## non-crystalline HfSiO4, reaction Si-O + H2S → Si-SH + H-O of one molecule with one Si-O bond, single bond site chosen for a low-lying transition state (Si–O, 1.63 Å), Si attacked with 4 O bonded, O leaving with 1 Si and 1 Hf bonded at 121° to the bond, molecule in place but unreacted
r²SCAN+rVV10 results
remark: a learned potential made the glass; other bonds change too
Si–O distance (attacked atom to leaving atom): 1.63 angstrom
distance between the attacked Si and the S of the molecule: 3.58 angstrom
internuclear distance r from the transferred H to the S of the attacking molecule: 1.35 angstrom
O···H distance (leaving atom to transferred atom): 2.62 angstrom